Computed values

1. InGaAlSb3 in Imm2, #44: DD-RSH-CAM with spin-orbit coupling calculated excess of the least direct gap over the band gap by DD-RSH-CAM 0.00 eV
2. Cu7MgGe8O24 in P2/m, #10, temperature: 300: Boltzmann equation in r²SCAN mean width of the phonons, as a share of their frequency, in r2SCAN at 300 K 2.2 %, share of the lattice thermal conductivity that is tunnelling between modes at 300 K by the Boltzmann equation in r2SCAN 8.00 %
3. DyCo3B2 in P6/mmm, #191: r2SCAN energy of formation -0.43 eV/atom
4. WBe2 in P63/mmc, #194: r2SCAN energy of formation -0.32 eV/atom
5. MnGa2Al2 in Pn-3m, #224, double counting: fixed, bands: r2scan, kelvin: 600: r²SCAN+DMFT at 600 K with a fixed double counting (remark: with mostly assumed scattering) paramagnet's electronic thermal conductivity at 600 K by DMFT 20.1 W/(m K)
6. ZrMoO5 in P4/nmm: rev-vdW-DF2 energy of formation -2.55 eV/atom
7. BeCdGe2P4 in I-4, #82: derived from AMSET without the carriers' screening of phonons (r²SCAN's bands fitted to HSE06's, with spin-orbit coupling), and from the phonons' Boltzmann equation (r²SCAN) peak figure of merit with electrons at 300 K for the calculated lattice 0.03
8. KLaTe2 in R-3m, #166: HSE06 calculated band gap 2.20 eV
9. KTl3Cu4O4 in Cm: r²SCAN+U density 7.07 g/cm³, energy above competing phases 7 meV/atom
10. Bi2Ge4Te5Se2 in Cm: r²SCAN+D4 net moment 0.00 μB/atom
11. ReAlSi in I4mm: r2SCAN static permittivity 35.6
12. La2MgO4 in Pbam, #55, (1 1 1) surface plane: r2SCAN surface energy 0.75 J/m2